We ran DFT-r2SCAN on tetragonal manganese monosulfide (I-4m2) and found that its average electron effective mass is 1.64 m_e.
When monoclinic C2N2O6S2 (C2/c) (pressurized to 4.5 GPa) is calculated with r2SCAN+D3(BJ)-ATM, the average electron effective mass is 2.88 m_e.
When Sr4SiGeO8 (Cmmm) is calculated with MS0, the average electron effective mass is 0.44 m_e.
When C4H5BrN2O (P-1) (-2% biaxial strain in the (001) plane) is calculated with rVV10 (remark: doubtful), the average electron effective mass is 3.50 m_e.
When triclinic C20H28Se4 (P-1) is calculated with HSE06+D3, the average electron effective mass is 1.30 m_e.
When tetragonal Ba4PBiSe (I4mm) is calculated with DFT-HSE06, the average electron effective mass is 0.14 m_e.
We ran DFT-PBEsol on HfTi7O16 (P1) (+2% uniaxial strain along [001], other dimensions held) and found that its average electron effective mass is 1.65 m_e.
When monoclinic C18H8O4 (P21/c) is calculated with TASK, the average electron effective mass is 2.79 m_e.